{"compound": "amorphous TiO2 with 4.1 OH per nm²", "system": "reaction O-H* + HfCl4 → O-HfCl3* + HCl at a full inhibitor layer of 3-hexyne (bound by hexyne + H* → C6H11*; 2.7 per nm²), 1.46 nm² cell, gas at 10 Pa", "method": "transition-state theory on r2SCAN+rVV10", "remark": "not checked against measurements; one patch of a glass that a learned potential made; the rate leaves out the wait in a deeper state, so may be far too fast; the separated products may be too high; with estimated vibrations", "Arrhenius activation energy of desorption of the gaseous product (250 °C) [eV]": 0.57, "log10 of the prefactor of desorption of the gaseous product in s⁻¹ (250 °C)": 15.8, "log10 of the rate constant of desorption of the gaseous product in s⁻¹ (250 °C)": 10.3}
{"compound": "loss of one H from AlH3(N(CH3)3)* to form AlH2(N(CH3)3)* and H* on mixed Al/Rh-terminated RhAl(110)", "method": "rev-vdW-DF2", "remark": "this method puts whole depositions too far uphill", "reaction energy (each species adsorbed separately) [eV]": -0.02}
{"compound": "gaseous GeCl3", "method": "PBE0-D3(BJ)", "dipole moment [D]": 1.15, "HOMO energy [eV]": -7.64, "computed HOMO-LUMO gap [eV]": 2.95, "zero-point energy [kJ/mol]": 9.8, "standard entropy at 298 K [J/(mol K)]": 336, "harmonic wavenumber of the strongest infrared band [cm-1]": 418}
{"compound": "gas-phase release of a singly charged chlorine cation from RuCl3⁺ to form RuCl2", "method": "ωB97M-V//ωB97X-D3(BJ)", "remark": "not checked against measurements", "dissociation energy at 0 K [eV]": 5.58}